Calculations on a Fe_Mg center in orthorhombic Cu2MgSiS4 [Pmn21] (1/4 substitution) with DFT (LDA) yield a total spin moment m_s of the cell of 4 μ_B and a maximum local spin moment of 2.986 μ_B.

Calculations on trigonal Mo2FeCsO8 [P-3] with DFT (r2SCAN) (remark: not the ground state) yield an a of 5.718 angstrom and a c-axis lattice parameter of 7.997 angstrom.

With hybrid DFT (HSE06), we obtain for a Li_Cd center (3-fold site) in rhombohedral InCd2SbO6 [R3] (1/6 substitution) a theoretical largest gap near E_F of 2.397 eV, a theoretical energy of the lowest unoccupied state relative to the highest occupied state of 0.000 eV, a total spin moment m_s of the cell of 1 μ_B and a maximum local spin moment of 0.172 μ_B.

With DFT (r2SCAN), we obtain for a C_i[0] center in tetragonal ZnNi2V [P4/mmm] (32-atom host supercell, chemical potentials taken from the elemental phases) a defect formation energy of 0.00 eV.

Calculations on a (001) slab of monoclinic magnesium metavanadate [C2/c] (10.8 Å thick film) with SevenNet-l3i5 (machine-learned potential) yield a surface energy of 0.67 J m⁻².

Calculations on In substituting for Zn in CdZnS2 [I-4m2] (1 in 8) with MACE-MPA-0 (machine-learned potential) yield a substitution energy of 0.68 eV.

Calculations on monoclinic Au2Pd8Te [C2/m] with HSE12s yield a theoretical bandgap energy of 0.00 eV.

Calculations on monoclinic GaAgSe2O8 [C2/m] with DFT (r2SCAN) yield a Hill shear modulus of 27.55 GPa, a VRH Young's modulus of 69.96 GPa, a ν_H of 0.270, a longitudinal wave velocity of the polycrystalline aggregate of 4.260 km/s, a polycrystalline shear wave velocity of 2.392 km/s and a Θ_D (elastic) of 334.3 K.

Calculations on a neutral Hf-on-Ga antisite (next to 8 Ga and 4 Zr) in HfZrGa6 [P4/mmm] (32-atom cell, from the pure elements) with hybrid DFT (HSE06) (remark: doubtful: it includes the strain energy of another functional's geometry) yield a defect formation energy of 0.05 eV.

With hybrid DFT (HSE06), we obtain for cubic AgMoFr2Br6 [Fm-3m] a theoretical largest gap near E_F of 2.123 eV, a theoretical energy of the lowest unoccupied state relative to the highest occupied state of 2.123 eV and a maximum local spin moment of 2.575 μ_B.

With DFT (PBEsol), we obtain for a Vac_P[0] center (site 6 of 6) in monoclinic Al2GaIn3P6 [Pm] (cell size N_atoms = 24) (remark: doubtful) a maximum local spin moment of 0.028 μ_B.

In the lab, undoped HfO2 (phase not stated) shows a band gap of 5.9 eV. With DD-PBE0, we obtain for a P_O center (3-fold site) in cotunnite hafnium oxide [Pnma] (1/16 substitution) a theoretical largest gap near E_F of 1.857 eV, a theoretical energy of the lowest unoccupied state relative to the highest occupied state of 1.857 eV, a total spin moment m_s of the cell of 1 μ_B and a maximum local spin moment of 0.439 μ_B.

With DFT (r2SCAN), we obtain for an O_N center in triclinic CoHgC4N4Se4 [P1] (1/8 substitution) a total spin moment m_s of the cell of 5 μ_B and a maximum local spin moment of 2.469 μ_B.

With DFT (LDA), we obtain for a (100) slab of tetragonal TaYGe [P4/nmm] (4.0 Å thick film) an average DOS within approximately ±0.2 eV of the Fermi level of 1.211 states/eV per atom.

Calculations on Ni2Sn [P63/mmc] with DFT (r2SCAN) yield an average DOS within approximately ±0.2 eV of the Fermi level of 0.599 states/eV per atom.

Calculations on a Se_Br center (site 2 of 2) in monoclinic Ca4PAsBr2 [P2/m] (1/8 substitution) with vdW-DF yield a theoretical largest gap near E_F of 1.554 eV and a theoretical energy of the lowest unoccupied state relative to the highest occupied state of 0.000 eV.

Calculations on an Ag_Rh center in tetragonal RhNb [P4/mmm] (1/16 substitution) with DFT (PBEsol) yield an average DOS within approximately ±0.4 eV of the Fermi level of 0.824 states/eV per atom.

Measurements on GeTe2 (phase not stated) find an optical gap of 0.84 eV (film, annealed at 60 °C, partly crystallised, Tauc plot). With HSEsol+SOC, we obtain for a (110) slab of tetragonal germanium ditelluride [I-42d] (8.2 Å thick film) a theoretical bandgap energy of 0.44 eV.

With hybrid DFT (HSE06), we obtain for a (100) slab of ThCr2Si2-type Co2SrSi2 (5.8 Å thick film) an average DOS within approximately ±0.2 eV of the Fermi level of 0.473 states/eV per atom.

Calculations on triclinic SnCdZnGeAs4 [P1] with r²SCAN+rVV10 (remark: doubtful: the gap is so narrow that the bands may be inverted) yield an electron band mass of 0.02 mₑ.

Calculations on a Vac_Zr[0] center (11-fold site) in hexagonal Al2Zr6P [P-62m] (27-atom host supercell, chemical potentials taken from the elemental phases) with r²SCAN+D3(BJ) yield a defect formation energy of 3.39 eV.

With DFT (r2SCAN), we obtain for tetragonal Sn2Cu2Sm [P4/nmm] a magnetic moment per atom of 1.16 μ_B/atom.

With DFT (r2SCAN), we obtain for a Zr_Sc center (site 3 of 3) in tetragonal Zn4Sc5Mg [P4/mmm] (1/20 substitution) an a of 3.333 angstrom, a c-axis lattice parameter of 17.48 angstrom, an average distance from the dopant site to its 13 nearest neighbors of 3.137 angstrom and a per-atom volume change ΔV/V_0 of -0.260 %.

With DFT (r2SCAN), we obtain for a Zr_La center in tetragonal BiYLa [I4/mmm] (1/10 substitution) an a of 4.525 angstrom, a c-axis lattice parameter of 17.93 angstrom, an average distance from the dopant site to its 8 nearest neighbors of 3.262 angstrom and a per-atom volume change ΔV/V_0 of -1.362 %.

Calculations on antiperovskite SnSr3O with hybrid DFT (HSE06) yield a ΔH_f of -1.58 eV per atom.

Calculations on a Ru_Fe center (next to 1 B, 4 Fe, 1 Nb and 4 Ta) in orthorhombic Fe2NbTaB2 [Amm2] (1/10 substitution) with DFT (PBEsol) yield an average DOS within approximately ±0.4 eV of the Fermi level of 0.434 states/eV per atom, a DOS spin polarization near E_F of -10.03 %, a total spin moment m_s of the cell of 18.51 μ_B and a maximum local spin moment of 2.222 μ_B.

With DFT (PBEsol), we obtain for a (001) slab of orthorhombic In2PdCa [Cmcm] (15.5 Å thick film) a surface energy of 1.17 J m⁻².

Calculations on F substituting for O (next to 2 Ir and 1 Ru) in RuIrO4 [Cmmm] (1 in 16) with r²SCAN+D3(BJ)-ATM yield an average DOS within approximately ±0.4 eV of the Fermi level of 0.460 states/eV per atom.

With MS-B86bl, we obtain for MgLaRu [P31m] an average DOS within approximately ±0.4 eV of the Fermi level of 0.597 states/eV per atom.

With PBEsol+D3(BJ), we obtain for a S_i[0] center in orthorhombic ZnCd5STe5 [Pmm2] (24-atom host supercell, chemical potentials taken from the elemental phases) (remark: doubtful: it includes the strain energy of another functional's geometry) a defect formation energy of 0.32 eV.

With DFT (r2SCAN), we obtain for triclinic SnFrTe3 [P-1] an a of 7.845 angstrom, a lattice constant b of 8.321 angstrom and a c-axis lattice parameter of 8.518 angstrom.

With optB88-vdW, we obtain for a Mo_Zr center in hexagonal Cu5Zr [P6/mmm] (1/6 substitution) (remark: doubtful: it includes the strain energy of another functional's geometry) a substitution energy of 2.69 eV.